First-principles data

The band of the O-H stretch of hydrogen-bonded OH bonded to Si (one mode per cell) at the reacting site after the step O-SiMe3* + HfCl4 → O-HfCl3* + SiMe3Cl (earlier: SiMe3(NMe2) binds at O-H and loses NMe2 as HNMe2) on α-cristobalite SiO2(101) with 4.9 single silanols per nm² (1.6 nm² cell) was studied in GGA-PBEsol (remark: not checked against measurements; the product may have lower forms), where its integrated IR absorption intensity per cell, polarised along the surface normal equals 130 km/mol.